LaAlO₃ glass, reaction Al-O + CH3OH → Al-OCH3 + H-O of one molecule with one Al-O bond, one low-TS site: 1.72 Å Al–O bond, target Al with 4 O nearest neighbours, departing O with 1 Al and 2 La nearest neighbours at angles of 103° and 143° to the bond, after reaction (product) / r2SCAN+rVV10 (remark: a learned potential made the glass; other bonds change too; the attacked bond doesn't fully break) / net atomic charge on the attacked Al (Bader) 2.50 e / net Bader charge on the departing O -1.40 e / QTAIM charge of the molecule's O atom -1.33 e / net atomic charge of the transferred H from Bader analysis 0.60 e